Simulation summary

compound; space group; method; remark; result
holmium(III) arsenate; I41/amd; DFT (r2SCAN); -; "quadrupole coupling size (O) 7.86 MHz; highest NQR line (O) 2.35 MHz"
RbAg2CuTe2; C2/m; r²SCAN+rVV10; -; "nearest neighbours (Cu–Te) 2.62 Å; nearest neighbours (Ag–Te) 2.76 Å; nearest neighbours (Rb–Te) 3.67 Å"
Rb3Sr2CaCl9; P-3m1; r²SCAN+rVV10; -; theoretical least direct gap 5.51 eV
CuScSnTe3; Pnma; r²SCAN+rVV10; -; "electron mass (along c) 0.48 m_e; electron mass (along b) 0.49 m_e; electron mass (along a) 0.58 m_e"
Ti4RhIr; P4/mmm; DFT (r2SCAN); metallic, and in good metals electrons carry most of the heat; "electronic thermal conductivity by Wiedemann Franz at 300 K 70 W/(m K); bulk over shear modulus 1.84; longitudinal sound speed 5.98 km/s; transverse sound speed 3.36 km/s; mean sound speed 3.74 km/s; Debye temperature 449 K; minimum lattice thermal conductivity 1.2 W/(m K)"
Fe2IrPt; P4/mmm; DFT (r2SCAN); -; "states at the Fermi level per eV per atom of its element (Fe 3d) 0.56; states at the Fermi level per eV per atom of its element (Ir 5d) 0.41; states at the Fermi level per eV per atom of its element (Pt 5d) 0.24"
Lu2PtSi; Amm2; DFT (r2SCAN); -; theoretical band gap 0.0 eV
C24H22N8O8Zn; P-1; r²SCAN+rVV10; -; electron effective mass 6.40 electron masses
Ag8ZnGa2; C2/m; DFT (r2SCAN); -; "interband ε2 (3 eV) 6.4; interband ε2 (5 eV) 3.5"
SnSbSe3; P21/m; r²SCAN+rVV10; -; "nearest neighbours (Sb–Se) 2.74 Å; nearest neighbours (Sn–Se) 2.78 Å"
La2RhIn; Cmcm; DFT (r2SCAN); -; formation energy -0.7 eV per atom
β-Cu2V2O7; C2/c; DFT (r2SCAN); -; theoretical least direct gap 1.46 eV